First-principles data

formula, symmetry, functional, remark, result
tarbuttite (zinc hydroxyphosphate), -, DFT-HSE06, -, calculated least direct gap 5.46 eV; calculated band gap with spin-orbit coupling 5.38 eV
Zr2BiP, "P6_3/mmc, #194", DFT-r2SCAN, -, states at the Fermi level per eV per atom of its element (Zr 4d) 0.45; states at the Fermi level per eV per atom of its element (Bi 6s) 0.007; states at the Fermi level per eV per atom of its element (Bi 6p) 0.052; states at the Fermi level per eV per atom of its element (P 3p) 0.021
Rh2IrPt6, P-1, DFT-r2SCAN, -, states at Fermi level with spin-orbit coupling 1.40 per eV per atom; cohesive energy with spin-orbit coupling 5.30 eV/atom
glaserite-type K3YV2O8, -, DFT-r2SCAN, -, electron mass (in the ab plane) 1.5 m_e; electron mass (along c) 3.7 m_e
Rb2TiCl4, I4/mmm, r2SCAN+U+rVV10, -, electron mass (in the ab plane) 4.2 m_e; electron mass (along c) 5.4 m_e
Ba8RhP3Br4, R-3m, r2SCAN+rVV10, -, mean electron mass 1.00 m_e
Cs3Hg2CdF9, "P-3m1, #164", DFT-r2SCAN, -, mean Bader basin volume (Cs) 32.9 Å³; mean Bader basin volume (Hg) 17.5 Å³; mean Bader basin volume (Cd) 13.9 Å³; mean Bader basin volume (F) 15.0 Å³
PbBiBS4, "P2_1, #4", r2SCAN+rVV10, -, "electrons per atom (filled shells, Pb 6s) 1.9; band centre from the valence band top (filled shells, Pb 6s) -6.59 eV; electrons per atom (filled shells, Pb 6p) 1.5; electrons per atom (filled shells, Bi 6s) 1.9; band centre from the valence band top (filled shells, Bi 6s) -9.79 eV; electrons per atom (filled shells, Bi 6p) 2.2"
Am2O2Cl, "P-3m1, #164", DFT-r2SCAN, -, reflectance (450 nm) 17 %; reflectance (550 nm) 16 %; reflectance (633 nm) 15 %; reflectance (650 nm) 15 %
SbSe2, "Cmcm, #63", r2SCAN+rVV10, -, "electrons per atom (filled shells, Sb 5s) 1.9; band centre from the Fermi level (filled shells, Sb 5s) -8.73 eV; electrons per atom (filled shells, Sb 5p) 2.5; electrons per atom (filled shells, Se 4p) 4.3; band centre from the Fermi level (filled shells, Se 4p) -2.97 eV"
Na2DyBiSe4, "P2/m, #10", r2SCAN+rVV10 shifted to the HSE06 gap, 4f levels left out, calculated onset above band gap 0.39 eV; onset of direct absorption at 10 per μm 3.11 eV; direct absorption at 589 nm 0.00 per μm; efficiency of an ideal solar cell 0.5 μm thick by direct absorption 8.8 %
Fe3Co5, "Im-3m, #229", DFT-r2SCAN, -, mean Bader basin volume (Fe) 10.8 Å³; mean Bader basin volume (Co) 11.6 Å³
K6Si2OS6, "P2_1/c, #14", DFT-HSE06, -, calculated band gap 4.45 eV
ZrTiNi, Pnma, DFT-r2SCAN, -, energy of formation -0.31 eV/atom
RbBe2P3O10, "C2/c, #15", DFT-r2SCAN, -, gap slope with pressure 58.3 meV/GPa; calculated gap slope with log volume -2.42 eV; calculated least direct gap slope with log volume -2.16 eV; hydrostatic bulk modulus 41.6 GPa
AsS2, "P-1, #2", r2SCAN+rVV10, -, elastic constant (C45) 3.1 GPa; elastic constant (C46) -1.2 GPa; elastic constant (C56) 12.1 GPa